Computed values

| Crystal | Case | Method | Remark | Decadic logarithm of the uptake rate ratio r(W(110))/r(Si3N4) at 250 °C | Decadic logarithm of the uptake rate ratio r(W(110))/r(Si3N4) at 400 °C |
|---|---|---|---|---|---|
| uncovered W(110) vs. NH2/NH-terminated amorphous Si3N4 (4.3 and 4.3 per nm² respectively) | initial uptake of MoCl5 after the inhibitor (dimethylamino)trimethylsilane (100 Pa; a full layer wherever it stays), at 10 Pa precursor | transition-state theory on rev-vdW-DF2//r2SCAN+rVV10 (no better than guessing on published processes) | this method missed its lab check on sticking probabilities; first steps on ideal surfaces, not a film's selectivity; one patch of a glass that a learned potential made; the slab has a lower form; this approach missed its lab check on selectivity; uptake on Si3N4 may be too high; uptake on W(110) may be too high | 0.0 | 0.5 |